First-principles data

crystal & space group & case & functional & remark & result \\
\hline
[Ru(NH$_{3}$)$_{3}$(H$_{2}$O)$_{3}$]2+ (solvent: water) & - & S = 0 state in an octahedral environment & ωB97M-V/SMD//B3LYP-D4 with 12 explicit outer waters & - & combined IAO charge of all outer-sphere H2O molecules 0.33 e \\
Ti$_{2}$N & P4$_{2}$/mnm, #136 & Co-for-Ti substitution (CoTi) & DFT (r2SCAN) & not checked against measurements & Co impurity formation energy, referenced to bulk Co and bulk Ti 2.61 eV \\
am-InGaZnO$_{4}$ & - & O atom (bonded to 1 In, 1 Ga and 2 Zn; 3.27 Å from the defect) at interstitial H (charge -1; as H on metal; nearest metals In at 1.9 Å, In at 1.9 Å, Ga at 2.8 Å, Ga at 2.8 Å and Zn at 3.2 Å) & DFT (r2SCAN) & not checked against measurements; a learned potential made the glass; usually not the lowest form at this charge; includes a lasting rearrangement of the glass; without the cell's charged background, about 0.2 eV higher per unit of positive charge; with the core hole its sign may differ & ΔE$_{B}$(O 1s, initial state) with respect to the pristine-film O average -0.27 eV; initial-state oxygen 1s core-electron binding energy minus that of the same atom without the defect -0.18 eV \\
HfCl$_{4}$/chlorinated rutile-TiO$_{2}$(110) (Cl_t 2.6 nm⁻², Cl_br 2.6 nm⁻²) & - & molecularly adsorbed at 0.87 per nm² & RPA@PBEsol//r2SCAN+rVV10 & not checked against measurements; depends on the slab's thickness & binding energy to the surface (negative if bound) -0.87 eV \\
Ti(NH)I$_{4}$* → Ti(HI)NI$_{3}$* on N/Ti-terminated TiN(100) & - & - & r2SCAN+rVV10//rev-vdW-DF2 & this method puts whole depositions too far uphill & surface reaction energy ΔE, each adsorbate in its own cell 1.35 eV \\
MoSi$_{2}$ & I4/mmm, #139 & - & PBEsol + non-self-consistent spin-orbit coupling on rescaled r2SCAN geometries & not checked against measurements & area-normalized bulk ballistic conductance G$_{bal}$/A along [1-10] at 300 K 0.121 ×10¹⁵ S/m² \\
SiO$_{2}$/Si$_{3}$N$_{4}$ stack (structure 2) & - & N atom (bonded to 3 Si at 1.71 to 1.74 Å; 1.7 Å from the defect's centre; 0.4 Å into the amorphous Si3N4 from the interface) at a Si dangling bond (backed by three N) (charge +1; 2.0 Å into the amorphous Si3N4 from the interface) in a stack & PBEsol ΔSCF on HSE06 geometries & atoms' shifts narrowly missed their lab check; one small model of the interface & N 1s BE shift vs. the same atom without the defect 1.14 eV; initial-state contribution to the N 1s core-level shift relative to the same atom without the defect 1.11 eV; final-state (screening) contribution to the N 1s binding energy shift relative to the same atom in the defect-free structure 0.03 eV \\
gaseous HfF2(NH2) & - & name: amidodifluorohafnium & binary-encounter-Bethe (BEB) theory on Hartree-Fock orbitals with an ωB97M-V threshold & not checked against measurements; Hartree-Fock's electronic state may differ from DFT's & ⟨σ$_{ion}$ v⟩ for Maxwellian electrons at kT_e = 2 eV 4.6e-16 m³/s; ⟨σ$_{ion}$ v⟩ for Maxwellian electrons at kT_e = 3 eV 2.4e-15 m³/s; ⟨σ$_{ion}$ v⟩ for Maxwellian electrons at kT_e = 5 eV 1.2e-14 m³/s; ⟨σ$_{ion}$ v⟩ for Maxwellian electrons at kT_e = 10 eV 5.4e-14 m³/s \\
amorphous In-Ga-Zn oxide (In:Ga:Zn = 1:1:2) & - & Zn atom (bonded to 4 O; 3.89 Å from the defect) at interstitial H (charge -1; as H on metal; nearest metals Ga at 1.6 Å, Zn at 2.1 Å, Ga at 2.6 Å, Zn at 2.7 Å and Ga at 3.1 Å) & LAK on r2SCAN geometries & such values missed their lab check; a learned potential made the glass; usually not the lowest form at this charge & electric quadrupole interaction constant C_Q(⁶⁷Zn) 25.0 MHz \\
amorphous hydrogenated silicon carbonitride (a-SiCN:H) containing 39 at.% hydrogen (Si$_{36}$N$_{22}$C$_{28}$H$_{54}$ model) & - & reaction Si-H + HBr → Si-Br + H2 of one molecule with one Si-H bond, attack at Si bearing 1 H, 2 N and 1 C, leaving H attached to 1 Si, at one 1.5 Å bond selected for a low-energy TS & r2SCAN+rVV10 & not checked against measurements; the glass is a bond-switching model & energy of the pre-reaction complex relative to the gas-phase molecule and the bare glass -0.52 eV \\
hexagonal CdSe & - & interstitial C (C$_{i}$), using elemental reference phases for the atomic chemical potentials & hybrid DFT (HSE06) & a lower state may be missing; not checked against measurements & formation energy with the Fermi level at midgap 5.33 eV; most stable charge state with the Fermi level at midgap 1 e; ΔE$_{f}$(q = +3) with the Fermi energy at the VBM 3.63 eV; ΔE$_{f}$(q = +1) with the Fermi energy at the VBM 4.54 eV; ΔE$_{f}$(q = 0) with the Fermi energy at the VBM 5.60 eV \\
oxygen interstitial (O_i) in amorphous In-Ga oxide with In:Ga = 3:1 & - & site of a peroxide dumbbell at defect charge 0, one O lying 1.96 Å from Ga and 2.20 Å from In, its partner 1.88 Å from Ga and 2.56 Å from In & HSE06 (relaxed in HSE06) & a learned potential made the glass; not checked against measurements, and a related check on crystals missed; the RPA puts such levels lower in energy; one site in one model & (2−/0) transition level below the conduction band 0.70 eV \\